Computed values

adsorbate-free α-Al2O3(0001), reaction Al(OiPr)* + iPrOH(g) → Al(OiPr)2* + H* (on O) at a top Al atom (originally bonded to 3 O), 1.37 nm² surface cell / RPBE//r²SCAN+rVV10 (remark: not checked against measurements) / reaction energy of ligand uptake -1.43 eV